First-principles data

## HfTiIr4Zn2 (P4/mmm), neutral Hf vacancy, 32-atom cell
HSE06 results
density of electronic states g(E) within roughly 0.4 eV on either side of the Fermi level: 0.244 states/eV per atom

## Zn6InGa8 (R-3)
HSEsol results
remark: doubtful
density of electronic states g(E) within roughly 0.4 eV on either side of the Fermi level: 0.315 states/eV per atom

## Ru2Co3Al5 (P4/mmm)
r2SCAN results
density of electronic states g(E) within roughly 0.4 eV on either side of the Fermi level: 0.449 states/eV per atom

## NiCo2Ge2 (P-6m2)
r²SCAN+rVV10 results
remark: not the ground state
density of electronic states g(E) within roughly 0.4 eV on either side of the Fermi level: 0.664 states/eV per atom
spin polarisation in the vicinity of the Fermi level: -42.50 %
largest local magnetic moment (spin contribution): 1.351 μ_B

## Ti3Bi (Pm-3n), neutral V_Bi center, periodic cell with 32 atoms
SG4 results
density of electronic states g(E) within roughly 0.4 eV on either side of the Fermi level: 1.633 states/eV per atom

## HfTi7Zn4N4 (Aem2), far pair
PBEsol results
density of electronic states g(E) within roughly 0.4 eV on either side of the Fermi level: 0.526 states/eV per atom
binding energy Eb of the defect pair (negative for attraction): 0.002 eV

## Au2Cu3 (R-3m)
r²SCAN+SOC results
density of electronic states g(E) within roughly 0.4 eV on either side of the Fermi level: 0.291 states/eV per atom

## ScRhCuSi2 (I-4m2)
LDA results
density of electronic states g(E) within roughly 0.4 eV on either side of the Fermi level: 0.580 states/eV per atom

## A15 Ta3Au (Pm-3n), La substituting for Ta, 1 in 24
HSE06 results
density of electronic states g(E) within roughly 0.4 eV on either side of the Fermi level: 0.791 states/eV per atom

## D022 tantalum trialuminide, Mn_Ta center, 20% Mn-doped
HSE06 results
density of electronic states g(E) within roughly 0.4 eV on either side of the Fermi level: 0.150 states/eV per atom
spin polarisation in the vicinity of the Fermi level: -22.88 %
net magnetic moment of the simulation cell (spin only): 2.696 μ_B
largest local magnetic moment (spin contribution): 3.636 μ_B

## HfTa2SnSe8 (P2/m)
MS1 results
density of electronic states g(E) within roughly 0.4 eV on either side of the Fermi level: 0.230 states/eV per atom

## PdP3 (palladium triphosphide) (Im-3), B_P center, 1 of 24 replaced
PBEsol results
density of electronic states g(E) within roughly 0.4 eV on either side of the Fermi level: 0.371 states/eV per atom

## YRhAu2 (P4/mmm), neutral V_Au center, periodic cell with 32 atoms
r2SCAN results
density of electronic states g(E) within roughly 0.4 eV on either side of the Fermi level: 0.172 states/eV per atom

## Sn2Ge9Si5 (Cm), Bi substituting for Ge (site 2 of 9), 1 in 27
rSCAN results
density of electronic states g(E) within roughly 0.4 eV on either side of the Fermi level: 0.163 states/eV per atom

## CaY2In9 (P4/mmm), Ag_In center (site 1 of 4), 1 of 18 replaced
r²SCAN+SOC results
density of electronic states g(E) within roughly 0.4 eV on either side of the Fermi level: 0.396 states/eV per atom

## MgLa14Bi (P4/mmm), neutral Mg-on-La antisite (site 5 of 5), 32-atom cell
PBEsol results
density of electronic states g(E) within roughly 0.4 eV on either side of the Fermi level: 1.348 states/eV per atom

## Y2CrPt3Si4 (P-4m2), neutral Y_Pt center (4-fold site), periodic cell with 30 atoms
r²SCAN+rVV10 results
density of electronic states g(E) within roughly 0.4 eV on either side of the Fermi level: 0.330 states/eV per atom
spin polarisation in the vicinity of the Fermi level: -0.10 %
net magnetic moment of the simulation cell (spin only): 9.699 μ_B
largest local magnetic moment (spin contribution): 3.143 μ_B

## Ti2Ru3RhAl2 (Pmm2), neutral Rh vacancy, 32-atom cell
r²SCAN-L results
density of electronic states g(E) within roughly 0.4 eV on either side of the Fermi level: 0.364 states/eV per atom

## V3N2 (R-3c), neutral Vac_N center, periodic cell with 40 atoms
r2SCAN results
density of electronic states g(E) within roughly 0.4 eV on either side of the Fermi level: 0.638 states/eV per atom

## CsCl-type ruthenium monosilicide, Sb_Si center, 1 of 16 replaced
PBEsol results
remark: doubtful: the average over energy may be far from the value at the Fermi level itself, and can even change the other way
density of electronic states g(E) within roughly 0.4 eV on either side of the Fermi level: 0.246 states/eV per atom

## Y7Pd2S2 (Imm2)
HSE06 results
density of electronic states g(E) within roughly 0.4 eV on either side of the Fermi level: 0.664 states/eV per atom

## CuAl2-type iron distannide, Ti_Fe center, 25% Ti-doped
vdW-DF2 results
remark: not the ground state
density of electronic states g(E) within roughly 0.4 eV on either side of the Fermi level: 0.614 states/eV per atom
spin polarisation in the vicinity of the Fermi level: -21.87 %
net magnetic moment of the simulation cell (spin only): 4.354 μ_B
largest local magnetic moment (spin contribution): 2.137 μ_B

## LiMg3W2Pd18 (I4mm)
TASK results
density of electronic states g(E) within roughly 0.4 eV on either side of the Fermi level: 0.638 states/eV per atom

## Ba2LuWO6 (Fm-3m)
LDA results
density of electronic states g(E) within roughly 0.4 eV on either side of the Fermi level: 0.289 states/eV per atom

## L12 NbRu3
PBEsol results
density of electronic states g(E) within roughly 0.4 eV on either side of the Fermi level: 1.098 states/eV per atom

## PdPtCu2 (P4/mmm)
N12 results
remark: doubtful: the average over energy may be far from the value at the Fermi level itself, and can even change the other way
density of electronic states g(E) within roughly 0.4 eV on either side of the Fermi level: 1.112 states/eV per atom

## La2AuGa7 (P-4m2)
r2SCAN results
density of electronic states g(E) within roughly 0.4 eV on either side of the Fermi level: 0.272 states/eV per atom

## MoSi2-type Ti2Pd (I4/mmm), vanadium substituting for titanium, 10% V-doped
HSE06 results
remark: doubtful: the average over energy may be far from the value at the Fermi level itself, and can even change the other way
density of electronic states g(E) within roughly 0.4 eV on either side of the Fermi level: 0.521 states/eV per atom

## Mg7In2Ga2 (C2/m), Tl_In center, 1 of 6 replaced
LDA results
density of electronic states g(E) within roughly 0.4 eV on either side of the Fermi level: 0.351 states/eV per atom

## Ba2TiRuO6 (Fm-3m)
r2SCAN results
density of electronic states g(E) within roughly 0.4 eV on either side of the Fermi level: 0.552 states/eV per atom

## MnCo2Ge (Fm-3m)
WC results
density of electronic states g(E) within roughly 0.4 eV on either side of the Fermi level: 0.406 states/eV per atom
spin polarisation in the vicinity of the Fermi level: 61.52 %
largest local magnetic moment (spin contribution): 2.920 μ_B
expt.: ordered moment 3.6 μB (L21, for Mn)

## Sc2NbB6 (P6/mmm), C_B center, 16.7% C-doped
WC results
remark: doubtful: the average over energy may be far from the value at the Fermi level itself, and can even change the other way
density of electronic states g(E) within roughly 0.4 eV on either side of the Fermi level: 0.137 states/eV per atom